Computed values

ordered CdSe0.75S0.25 [P-43m], +0.5% (001) biaxial strain | Stillinger-Weber (force field) | mean atomic volume: 27 Å^3/atom